Simulation summary

## L12 TaRh3 (Pm-3m, cubic), (111) facet, 13.3 Å thin film
PET-OMAD-S (machine-learned potential) results
surface energy: 2.35 J/m2

## CoSn4 (P4/nbm, tetragonal), (100) facet, 12.4 Å thin film
SevenNet-0 (machine-learned potential) results
surface energy: 0.56 J/m2